Computed values

[rev-vdW-DF2 on r2SCAN+rVV10 geometries] isolated Ni atom on a suspended pristine 1T-HfSe2 monolayer (remark: not checked against measurements; may not be converged): barrier to pass through the sheet from where it lands = 1.54 eV
[rev-vdW-DF2] single Ni atom on free-standing monolayer 1H-TaS2 with a single Ta vacancy (remark: not checked against measurements; leaving the opening costs more): barrier to pass through the sheet from where it lands = 0.16 eV, barrier to pass through the sheet from its deepest site = 0.27 eV
[r2SCAN+rVV10] one Ag adatom on freestanding perfect 1H-WSe2 monolayer with the in-plane lattice expanded by 6% biaxially (remark: not checked against measurements): barrier to pass through the sheet from where it lands = 1.74 eV
[r2SCAN+rVV10] one Ag atom on free-standing pristine monolayer 1T-PtS2 (remark: not checked against measurements; the highest hop lies on one face, not in the crossing): barrier to pass through the sheet from where it lands = 3.13 eV
[RPBE on r2SCAN+rVV10 geometries] 1T-HfSe2 monolayer, free-standing, with adjacent upper-face and lower-face Se vacancies at minimum separation and one Ir atom (remark: not checked against measurements; the empty opening is metastable; leaving the opening costs more): barrier to pass through the sheet from where it lands = 1.60 eV
[r2SCAN+rVV10] one H atom on free-standing graphene with a single C vacancy (remark: r2SCAN+rVV10 missed the one such barrier measured; only between two bound sites, not for getting free; leaving the opening costs more): barrier to pass through the sheet from where it lands = 0.53 eV
[rev-vdW-DF2 on r2SCAN+rVV10 geometries] one Ca atom on suspended graphene bearing a triple-vacancy defect (remark: not checked against measurements; leaving the opening costs more): barrier to pass through the sheet from where it lands = 2.06 eV
[r2SCAN+rVV10] one Al atom on free-standing graphene with a divacancy whose 4 rim atoms each carry one H (remark: not checked against measurements): barrier to pass through the sheet from where it lands = 1.55 eV
[r2SCAN+rVV10] Ru/InSe monolayer with one upper-face Se monovacancy (one Ru atom, no substrate) (remark: not checked against measurements; a trap on the path costs more to leave; from below, a trap on the path costs more to leave; assumes that the spin changes freely; leaving the opening costs more): barrier to pass through the sheet from where it lands (from above) = 1.95 eV, barrier to pass through the sheet from where it lands (from below) = 0.01 eV
[rev-vdW-DF2 on r2SCAN+rVV10 geometries] one Cu atom on free-standing monolayer h-BN with a 21.8° tilt boundary of pentagons and heptagons, with N-N bonds (remark: not checked against measurements): barrier to pass through the sheet from where it lands (from above) = 1.86 eV, barrier to pass through the sheet from where it lands (from below) = 1.97 eV
[HSE06+rVV10 on r2SCAN+rVV10 geometries] isolated Sb atom on a suspended pristine 1T-PtSe2 monolayer (remark: not checked against measurements; a trap on the path costs more to leave): barrier to pass through the sheet from where it lands = 2.25 eV
[r2SCAN+rVV10] one Cu atom on free-standing monolayer 1T-PtSe2 with one Pt vacancy (remark: not checked against measurements; may not be converged; a trap on the path costs more to leave; from below, a trap on the path costs more to leave; leaving the opening costs more): barrier to pass through the sheet from where it lands (from below) = 1.16 eV
[rev-vdW-DF2 on r2SCAN+rVV10 geometries] one Rh atom on free-standing monolayer 1H-MoS2 with one S vacancy in the upper face, at 2% biaxial tension (remark: not checked against measurements): barrier to pass through the sheet from where it lands (from above) = 3.58 eV, barrier to pass through the sheet from where it lands (from below) = 1.91 eV
[RPBE on r2SCAN+rVV10 geometries] one Rh atom on a perfect, vacancy-free 1H-MoTe2 ML sheet (freestanding) (remark: not checked against measurements; a trap on the path costs more to leave): barrier to pass through the sheet from where it lands = 0.90 eV
[rev-vdW-DF2 on r2SCAN+rVV10 geometries] one indium atom on an unsupported 1H-MoS2 monolayer with two neighbouring sulfur vacancies on the upper side (remark: not checked against measurements): barrier to pass through the sheet from where it lands (from above) = 4.95 eV, barrier to pass through the sheet from where it lands (from below) = 4.63 eV
[RPBE on r2SCAN+rVV10 geometries] isolated W atom on a suspended pristine 1T-HfS2 monolayer (remark: not checked against measurements): barrier to pass through the sheet from where it lands = 2.26 eV